DFT results

Task: estimate the transition-state theory on optB88-vdW//r2SCAN+rVV10 (no better than guessing on published processes) result for the initial uptake of tetraisopropoxohafnium with no inhibitor on a-Si3N4 with 4.3×10¹⁴ cm⁻² NH2 and 4.3×10¹⁴ cm⁻² NH versus a-SiO2 with 4.1×10¹⁴ cm⁻² OH (precursor pressure of 10 Pa) (remark: r2SCAN+rVV10 missed its lab check on sticking probabilities; first steps on ideal surfaces, not a film's selectivity; one patch of a glass that a learned potential made; the slab has a lower form; this approach missed its lab check on selectivity).
Answer: log10(R_Si3N4/R_SiO2) for uptake at 150 °C 0.0, log10(R_Si3N4/R_SiO2) for uptake at 250 °C 0.0 and log10(R_Si3N4/R_SiO2) for uptake at 350 °C -0.2